{"formula": "neodymium tantalate (NdTaO4)", "sg": "P2/c, No. 13", "xc": "r2SCAN", "ΔE_f [eV per atom]": -3.50}
{"formula": "rock-salt lead selenide", "xc": "optB88-vdW", "ΔE_f [eV per atom]": -0.59, "lab value": "formation enthalpy -98.5 kJ/mol, or -0.51 eV/atom (298.15 K, mean of electrochemical cell and calorimetry values)"}
{"formula": "Li2LaAl", "sg": "Fm-3m, No. 225", "xc": "r2SCAN", "ΔE_f [eV per atom]": -0.21}
{"formula": "TaSb", "sg": "P63/mmc", "xc": "r2SCAN+rVV10", "ΔE_f [eV per atom]": 0.06}